compound, symmetry, system, functional, remark, result
monoclinic SiGeN2O, "Cc, No. 9", -, PBE+D3(BJ), doubtful, directional harmonic mean hole mass ⟨1/m_h*⟩⁻¹ 5.517 m_e
rhombohedral ScInGa2O6, "R3, No. 146", +1.5% biaxial strain in the (0001) plane, DFT-PBEsol, doubtful, directional harmonic mean hole mass ⟨1/m_h*⟩⁻¹ 2.301 m_e
rhombohedral AlB5N6, "R32, No. 155", +0.8% uniaxial strain along [11-20], GFN1-xTB (tight binding), -, directional harmonic mean hole mass ⟨1/m_h*⟩⁻¹ 1.434 m_e; energy relative to the unstrained structure 1.101 meV per atom; uniaxial normal stress (compression negative) 4.304 GPa
cubic CsKAgSbCl6, "F-43m, No. 216", -, r2SCAN+rVV10, -, directional harmonic mean hole mass ⟨1/m_h*⟩⁻¹ 0.376 m_e